Calculated properties

[B3PW91] K2MgGeTe4 [I-42m]: calculated band-gap energy = 1.89 eV
[HSEsol] IrLaZn [P-6m2, No. 187], +2.4% [1-100] uniaxial strain, lateral dimensions fixed: density of states within about 0.2 eV of the Fermi energy = 0.405 states/eV per atom, average Fermi velocity = 5.060 10⁵ m/s, strain-induced change in total energy = 5.198 meV per atom, longitudinal stress in uniaxial tension (+) or compression (−) = 3.050 GPa
[optB88-vdW+U] Fr2MnI2Cl4 [I4/mmm], +1% biaxial strain in the (001) plane, other dimensions held: net magnetic moment μ = 0.34 Bohr magnetons per atom
[HSE06] Ti2Ni3Al [P4/mmm], on the lattice of Ti2Ru3Al: minimum optical phonon frequency ω_min at the Γ point (imaginary modes negative) = 83.00 cm-1
[DD-PBE0] beta-tellurium trioxide, -1.6% [0001] uniaxial strain: calculated min. direct gap = 3.348 eV
[PBEsol] MnO6SnSr2 [I4/m, No. 87]: average electron effective mass = 0.85 m_e
[r2SCAN] HfO8Sr2Zr2 [C2/m, No. 12]: ΔHf = -3.59 eV per atom
[PBEsol] CuRbTe [P-6m2, No. 187] (remark: without LO-TO splitting): top zone-centre optical mode = 181 cm-1
[SevenNet-l3i5 (machine-learned potential)] CdMg2Se5Zn2 [R3m, No. 160]: minimum optical phonon frequency ω_min at the Γ point (imaginary modes negative) = 27.34 cm-1
[r²SCAN+rVV10] Al2CdIn2O8Zn [Cm, No. 8]: ΔHf = -2.17 eV per atom
[SevenNet-l3i5 (machine-learned potential)] F2Se2Sr2Zn [P-4m2, No. 115]: mean atomic volume = 21.4 A^3/atom
[MACE-MPA-0 (machine-learned potential)] CMoN2Nb2 [I4/mmm, No. 139] (remark: without LO-TO splitting): top zone-centre optical mode = 675 cm-1